Calculated properties

## amorphous SiO₂ surface with OH at an areal density of 4.1 nm⁻², C atom (in a molecule with no bond to the surface; bonded to 3 H and C; 3.2 Å above the adsorbate-free surface's top heavy atom; one of 2 alike) of intact adsorbed GaEt3, coverage = 0.69/nm2
r2SCAN+rVV10 results
remark: one small patch, and a learned potential made the glass; the surface is metastable, as it has a lower form
r(C-H): 1.09 Å
r(C-C): 1.53 Å